Calculated properties

[PET-OMAD-S (machine-learned potential)] Sr2Al2Si2P5N in #1: Debye characteristic temperature from elastic data = 398.1 K
[PBEsol] ScCuZnAl in #216: Debye characteristic temperature from elastic data = 413.3 K
[HISS] Y3Cu2PdIn3 in P-62m: Debye characteristic temperature from elastic data = 280.9 K
[PET-OMAD-S (machine-learned potential)] rock salt magnesium sulfide in #225: Debye characteristic temperature from elastic data = 568.8 K
[PBEsol] Ba2BiNbO6 in #12: Debye characteristic temperature from elastic data = 330.5 K
[PBEsol] CsScO2 in R-3m: Debye characteristic temperature from elastic data = 426.6 K
[PBEsol] In3BP4 in #115: Debye characteristic temperature from elastic data = 337.0 K
[HSE06] KNa2AuSe2 in #58: Debye characteristic temperature from elastic data = 163.9 K
[PBEsol] Ra2LaAsO6 in #225: Debye characteristic temperature from elastic data = 379.2 K
[HSE06] CaRuSi2 in #123: Debye characteristic temperature from elastic data = 499.9 K
[PBEsol] Li2CaOS in #123: Debye characteristic temperature from elastic data = 628.5 K
[PBEsol] Y2ScGaN4 in R3m: Debye characteristic temperature from elastic data = 532.1 K
[PBEsol] ScZnIn2 in P4/mmm: Debye characteristic temperature from elastic data = 314.5 K
[PBEsol] RbMgSb in #129: Debye characteristic temperature from elastic data = 195.2 K
[vdW-DF-C09] Hg4S3Se in I4/mmm: Debye characteristic temperature from elastic data = 198.9 K
[PBEsol] Y3SbTe2 in #71: Debye characteristic temperature from elastic data = 249.9 K
[HSE06] Ba2SrIn in #99: Debye characteristic temperature from elastic data = 122.4 K
[PBEsol] Y2AsSe in #59: Debye characteristic temperature from elastic data = 343.8 K
[PET-OMAD-S (machine-learned potential)] In5P2As2Sb in #44: Debye characteristic temperature from elastic data = 233.7 K
[PBEsol] Na2LaBiTe4 in #10: Debye characteristic temperature from elastic data = 172.3 K
[PBEsol] Cu2SnSeTe2 in #36: Debye characteristic temperature from elastic data = 200.8 K
[PBEsol] Y2ScAlS6 in #146: Debye characteristic temperature from elastic data = 348.9 K
[PBEsol] LuScCu2O2Te2 in #99: Debye characteristic temperature from elastic data = 275.8 K
[r2SCAN] CaAgP in P63/mmc: Debye characteristic temperature from elastic data = 340.5 K
[PBEsol] ZnCd3Te3Se in #160: Debye characteristic temperature from elastic data = 178.4 K
[PBEsol] LiNi2IO6 in #146: Debye characteristic temperature from elastic data = 492.9 K
[PBEsol+U+D3(BJ)] Cd2BiSbO6 in #148: Debye characteristic temperature from elastic data = 387.7 K
[PBEsol] Sc3AlN in #65: Debye characteristic temperature from elastic data = 595.9 K
[PET-MAD-S 1.6+D3(BJ) (machine-learned potential)] Ga6AsP3Sb2 in #1: Debye characteristic temperature from elastic data = 332.2 K
[PBEsol] Al2B4N5Sb in #146: Debye characteristic temperature from elastic data = 742.2 K
[r2SCAN] Mo2CuRuNi2Ga2 in #21: Debye characteristic temperature from elastic data = 323.6 K
[HSE06] Hf2AlSiGe in #44: Debye characteristic temperature from elastic data = 367.4 K